| crystal | space group | theory | remark | CBM effective mass [m0] |
|---|---|---|---|---|
| monoclinic Sc$_2$GeSiO$_7$ | Cm, #8 | revPBE | - | 2.44 |
| monoclinic Cd$_3$HgS$_4$ | Cm, #8 | LDA | - | 0.06 |
| monoclinic LaYTa$_2$O$_8$ | P2, #3 | LDA | - | 1.68 |
| HfZrBr7Cl | P1 | PBE+D3(BJ) | doubtful | 4.75 |
| rhombohedral ScAsSe$_2$Te | R3m, #160 | GLLB-SC | - | 0.15 |
| monoclinic Ge$_4$SnSiN$_8$ | Pm, #6 | PBE+D3(BJ) | - | 0.25 |
| orthorhombic Li$_4$C$_2$P$_3$N | Amm2, #38 | PBEsol | doubtful | 0.14 |
| monoclinic In$_5$GaSe$_6$ | Cm, #8 | PBE+D3(BJ) | - | 0.07 |